gaseous [(InF3)2]⁺ (doublet, rearranged, cation of: indium trifluoride dimer) was studied in ωB97X-D3(BJ), where its In-In distance equals 2.927 Å and its shortest In-F distance equals 1.873 Å.